Computed values

With r²SCAN+U, we obtain for BaMn2O(PO4)2 (C2, No. 5) a 2p-projected electron count per O site in the occupied bands of 5.1 and an oxygen 2p band centre (filled states only, valence band top at zero) of -3.44 eV.

With r2SCAN meta-GGA, we obtain for Fe6GaSi (P4/mmm, No. 123) a 3d-projected electron count per Fe site in the occupied bands of 6.8, a normalized first moment of the occupied Fe 3d projected density of states about E_F of -2.83 eV, a 4s-projected electron count per Ga site in the occupied bands of 1.3, a normalized first moment of the occupied Ga 4s projected density of states about E_F of -7.78 eV, a 4p-projected electron count per Ga site in the occupied bands of 2.7 and a normalized first moment of the occupied Ga 4p projected density of states about E_F of -4.13 eV.

Calculations on PrP3O9·3H2O (P-6, No. 174) with r2SCAN meta-GGA yield a 5d-projected electron count per Pr site in the occupied bands of 1.1, a praseodymium 5d band centre (filled states only, valence band top at zero) of -3.55 eV, a 1s-projected electron count per H site in the occupied bands of 0.3, a hydrogen 1s band centre (filled states only, valence band top at zero) of -6.17 eV, a 3p-projected electron count per P site in the occupied bands of 1.1 and a phosphorus 3p band centre (filled states only, valence band top at zero) of -5.63 eV.

Calculations on CsRuInH6 (P312) with r2SCAN meta-GGA yield a 5p-projected electron count per In site in the occupied bands of 1.6, an indium 5p band centre (filled states only, valence band top at zero) of -2.86 eV, a 1s-projected electron count per H site in the occupied bands of 1.1 and a hydrogen 1s band centre (filled states only, valence band top at zero) of -3.04 eV.

With r2SCAN meta-GGA, we obtain for PdPt5Ga2 (Pbam) a 4d-projected electron count per Pd site in the occupied bands of 9.2, a normalized first moment of the occupied Pd 4d projected density of states about E_F of -3.08 eV, a 5d-projected electron count per Pt site in the occupied bands of 8.9, a normalized first moment of the occupied Pt 5d projected density of states about E_F of -3.34 eV, a 4s-projected electron count per Ga site in the occupied bands of 1.3 and a normalized first moment of the occupied Ga 4s projected density of states about E_F of -6.57 eV.

Calculations on Hf10NbAlSb4 (I422) with r2SCAN meta-GGA yield a 5s-projected electron count per Sb site in the occupied bands of 1.4, a normalized first moment of the occupied Sb 5s projected density of states about E_F of -10.50 eV, a 5p-projected electron count per Sb site in the occupied bands of 3.6 and a normalized first moment of the occupied Sb 5p projected density of states about E_F of -3.91 eV.

Calculations on Ce6PuCoTl2 (Fm-3m, No. 225) with r2SCAN meta-GGA yield a 5f-projected electron count per Pu site in the occupied bands of 6.0, a normalized first moment of the occupied Pu 5f projected density of states about E_F of -0.74 eV, a 3d-projected electron count per Co site in the occupied bands of 7.9, a normalized first moment of the occupied Co 3d projected density of states about E_F of -2.08 eV, a 6s-projected electron count per Tl site in the occupied bands of 1.4 and a normalized first moment of the occupied Tl 6s projected density of states about E_F of -6.23 eV.

With r2SCAN meta-GGA, we obtain for Cr4Ni15Ga (P4/mmm, No. 123) a 3d-projected electron count per Cr site in the occupied bands of 5.1, a normalized first moment of the occupied Cr 3d projected density of states about E_F of -2.45 eV, a 3d-projected electron count per Ni site in the occupied bands of 8.8, a normalized first moment of the occupied Ni 3d projected density of states about E_F of -2.11 eV, a 4s-projected electron count per Ga site in the occupied bands of 1.3 and a normalized first moment of the occupied Ga 4s projected density of states about E_F of -7.60 eV.

With r2SCAN meta-GGA, we obtain for LaCrO4Cl (C2/m, No. 12) a 5d-projected electron count per La site in the occupied bands of 1.1, a lanthanum 5d band centre (filled states only, valence band top at zero) of -2.96 eV, a 4f-projected electron count per La site in the occupied bands of 0.2, a lanthanum 4f band centre (filled states only, valence band top at zero) of -2.01 eV, a 3d-projected electron count per Cr site in the occupied bands of 3.8 and a chromium 3d band centre (filled states only, valence band top at zero) of -4.44 eV.

Calculations on La2TaPt4Ge3 (P-4m2, No. 115) with r2SCAN meta-GGA yield a 5d-projected electron count per La site in the occupied bands of 2.2, a normalized first moment of the occupied La 5d projected density of states about E_F of -2.65 eV, a 4f-projected electron count per La site in the occupied bands of 0.2, a normalized first moment of the occupied La 4f projected density of states about E_F of -2.05 eV, a 5d-projected electron count per Ta site in the occupied bands of 3.9 and a normalized first moment of the occupied Ta 5d projected density of states about E_F of -2.79 eV.

With r2SCAN meta-GGA, we obtain for MnAu8Ga2 (P-1) a 3d-projected electron count per Mn site in the occupied bands of 5.4, a normalized first moment of the occupied Mn 3d projected density of states about E_F of -3.66 eV, a 5d-projected electron count per Au site in the occupied bands of 9.7, a normalized first moment of the occupied Au 5d projected density of states about E_F of -4.75 eV, a 4s-projected electron count per Ga site in the occupied bands of 1.4 and a normalized first moment of the occupied Ga 4s projected density of states about E_F of -6.97 eV.

Calculations on LaCe2Cu4Si4 (Immm) with r2SCAN meta-GGA yield a 4f-projected electron count per Ce site in the occupied bands of 1.1, a normalized first moment of the occupied Ce 4f projected density of states about E_F of -0.34 eV, a 3d-projected electron count per Cu site in the occupied bands of 9.7, a normalized first moment of the occupied Cu 3d projected density of states about E_F of -3.51 eV, a 3p-projected electron count per Si site in the occupied bands of 3.2 and a normalized first moment of the occupied Si 3p projected density of states about E_F of -2.66 eV.

With r2SCAN meta-GGA, we obtain for SrRhZnIn (R3m, No. 160) a 5p-projected electron count per In site in the occupied bands of 2.5 and a normalized first moment of the occupied In 5p projected density of states about E_F of -2.29 eV.

With r2SCAN meta-GGA, we obtain for LaIrAs2 (Cmcm, No. 63) a 4s-projected electron count per As site in the occupied bands of 1.6, a normalized first moment of the occupied As 4s projected density of states about E_F of -11.70 eV, a 4p-projected electron count per As site in the occupied bands of 3.4 and a normalized first moment of the occupied As 4p projected density of states about E_F of -4.12 eV.

With r2SCAN meta-GGA, we obtain for CmPN3 (P21, No. 4) an occupation number n_6d per Cm atom of 1.4, a mean energy of the occupied curium 6d states measured from E_F of -3.21 eV, an occupation number n_5f per Cm atom of 7.0, a mean energy of the occupied curium 5f states measured from E_F of -2.09 eV, a 3p-projected electron count per P site in the occupied bands of 1.3 and a normalized first moment of the occupied P 3p projected density of states about E_F of -5.94 eV.

With r2SCAN meta-GGA, we obtain for AcCd5 (P6/mmm, No. 191) a 6d-projected electron count per Ac site in the occupied bands of 3.1, a normalized first moment of the occupied Ac 6d projected density of states about E_F of -1.97 eV, a 5f-projected electron count per Ac site in the occupied bands of 0.5, a normalized first moment of the occupied Ac 5f projected density of states about E_F of -2.46 eV, a 4d-projected electron count per Cd site in the occupied bands of 10 and a normalized first moment of the occupied Cd 4d projected density of states about E_F of -9.36 eV.

With r2SCAN meta-GGA, we obtain for K2Sn(AsO4)2 (P-3) a 3p-projected electron count per K site in the occupied bands of 6.0, a potassium 3p band centre (filled states only, valence band top at zero) of -10.95 eV, a 5s-projected electron count per Sn site in the occupied bands of 0.6, a tin 5s band centre (filled states only, valence band top at zero) of -6.98 eV, a 5p-projected electron count per Sn site in the occupied bands of 0.9 and a tin 5p band centre (filled states only, valence band top at zero) of -4.48 eV.

Calculations on Cu2Ge3Te4 (C2/m, No. 12) with r²SCAN+rVV10 yield a 3d-projected electron count per Cu site in the occupied bands of 9.8, a copper 3d band centre (filled states only, valence band top at zero) of -2.63 eV, a 4s-projected electron count per Ge site in the occupied bands of 1.9, a germanium 4s band centre (filled states only, valence band top at zero) of -7.53 eV, a 4p-projected electron count per Ge site in the occupied bands of 2.1 and a 5s-projected electron count per Te site in the occupied bands of 1.8.

Calculations on RbLi2PbF5 (P4/mmm) with r2SCAN meta-GGA yield a 2p-projected electron count per F site in the occupied bands of 5.7 and a fluorine 2p band centre (filled states only, valence band top at zero) of -2.41 eV.

With r²SCAN+rVV10, we obtain for Ba2MgZnSb4 (I-4m2, No. 119) a 5p-projected electron count per Sb site in the occupied bands of 4.3 and a normalized first moment of the occupied Sb 5p projected density of states about E_F of -2.25 eV.

With r2SCAN meta-GGA, we obtain for Hf2Ru5B2As (P4/mbm) a 5d-projected electron count per Hf site in the occupied bands of 2.8, a normalized first moment of the occupied Hf 5d projected density of states about E_F of -3.01 eV, a 4d-projected electron count per Ru site in the occupied bands of 7.3, a normalized first moment of the occupied Ru 4d projected density of states about E_F of -2.88 eV, a 2p-projected electron count per B site in the occupied bands of 2.4 and a normalized first moment of the occupied B 2p projected density of states about E_F of -4.37 eV.

Calculations on CaLaCuZn (F-43m, No. 216) with r2SCAN meta-GGA yield a 5d-projected electron count per La site in the occupied bands of 3.1, a normalized first moment of the occupied La 5d projected density of states about E_F of -1.55 eV, a 4f-projected electron count per La site in the occupied bands of 0.1, a normalized first moment of the occupied La 4f projected density of states about E_F of -1.12 eV, a 3d-projected electron count per Cu site in the occupied bands of 9.8 and a normalized first moment of the occupied Cu 3d projected density of states about E_F of -2.74 eV.

With r²SCAN+rVV10, we obtain for C10H5BrO3 (P-1) a 4p-projected electron count per Br site in the occupied bands of 5.0 and a bromine 4p band centre (filled states only, valence band top at zero) of -1.99 eV.

With r2SCAN meta-GGA, we obtain for YScZnGa (F-43m, No. 216) a 4d-projected electron count per Y site in the occupied bands of 2.5, a normalized first moment of the occupied Y 4d projected density of states about E_F of -2.13 eV, a 3d-projected electron count per Sc site in the occupied bands of 1.9, a normalized first moment of the occupied Sc 3d projected density of states about E_F of -1.52 eV, a 3d-projected electron count per Zn site in the occupied bands of 9.9 and a normalized first moment of the occupied Zn 3d projected density of states about E_F of -7.40 eV.